Within RPBE, Cr replacing Co at the 1/3⟨11-20⟩(0001) edge dislocation in Co (cobalt) (P6$_{3}$/mmc) (b = 1/3⟨11-20⟩, line direction ⟨1-100⟩, slip plane (0001), one defect per 8.7 Å of dislocation line) is found to have a nearest-neighbor distance of Cr at the dislocation core of 2.47 angstrom, a Löwdin atomic charge of Cr at the dislocation core of 0.28 e, a Hirshfeld-projected atomic moment of chromium at the dislocation core of 2.65 μB, a core-centre distance of the minimum-energy site of 4.3 angstrom and a ΔV/V (Voronoi) of its most favorable site in the clean core of 6.7 %.